DFT results

Task: estimate the PET-OMat-S (machine-learned potential) result for a Cu₂Pt₃Fe(010) slab (space group Cmmm, No. 65) (d_slab = 5.8 Å).
Answer: surface energy 1.94 J/m²

Task: estimate the DFT-PBEsol result for a Ni₂PtRh(110) slab (space group P4mm, No. 99) (d_slab = 5.7 Å).
Answer: surface energy 2.48 J/m²

Task: estimate the DFT-r2SCAN result for a PtNb₄(100) slab (space group Fmmm, No. 69) (d_slab = 6.9 Å).
Answer: surface energy 2.64 J/m²

Q: What does vdW-DF give for the (101) surface of TiNiSi2 (space group P4/nmm) (9.8 Å film) (remark: doubtful: it includes the strain energy of another functional's geometry)?
A: The surface energy is 1.81 J/m².